Calculated properties

With r2SCAN+rVV10, we obtain for BaSr₈As₆ (R3̄) a shear modulus μ of 12.9 GPa, an E-modulus of 33.4 GPa, a ν of 0.29, a theoretical density of 4.31 g/cc, an inverse volume compressibility of 14.6 GPa and an A^U of 16. Calculations on KTi₅Se₈ (C2/m) with r²SCAN yield an average volume per atom of 21.9 Å^3/atom. With r2SCAN + spin-orbit coupling, we obtain for AgCdInF₆ (P4₂nm) a band gap Eg including spin-orbit coupling (r2SCAN) of 1.43 eV. With r²SCAN, we obtain for Cu(SO₂)₂(PF₆)₂ (Fdd2) an electric field gradient Vzz at S of -17.4 ×10²¹ V/m², a quadrupole asymmetry parameter for sulfur of 0.47, a magnitude of the S quadrupole coupling constant of 29.2 MHz and a highest-frequency S NQR line of 15.1 MHz. Calculations on Na₂GaCrO₄ (P2/m) with r2SCAN+U yield a magnitude of the Cr quadrupole coupling constant of 3.31 MHz and a highest-frequency Cr NQR line of 1.71 MHz. With r2SCAN+U, we obtain for K3FeO3 (C2/m) an electric field gradient Vzz at Fe of 8.40 ×10²¹ V/m² and a quadrupole asymmetry parameter for iron of 0.28. Calculations on Na₂RhCuH₆ (P3̄m1) with r2SCAN shifted to the HSE06 gap yield a calculated onset–gap separation (E_onset − E_gap) of 0.30 eV, a photon energy at which the direct absorption coefficient reaches 10 μm⁻¹ of 2.81 eV, a direct optical absorption coefficient α at λ = 589 nm of 1.3 per μm and a photovoltaic efficiency limit of a 0.5 μm film from direct optical transitions of 15.7 %. Calculations on C₁₁H₁₂CoN₂O₄ (P1̄) with r2SCAN+rVV10 yield an electric field gradient Vzz at Co of -5.63 ×10²¹ V/m², a quadrupole asymmetry parameter for cobalt of 0.98, a magnitude of the Co quadrupole coupling constant of 57.1 MHz and a highest-frequency Co NQR line of 11.0 MHz.